Computed values

With LAK on r2SCAN geometries, we obtain for an O atom (bonded to 2 In and 1 Ga at 1.86 to 2.16 Å) in underdense amorphous InGaZnO₄ of density 5.24 g/cm³ (melt-quench model no. 7, without defects) (remark: such values missed their lab check; a learned potential made the glass) a ¹⁷O quadrupolar coupling constant C_Q of 5.32 MHz.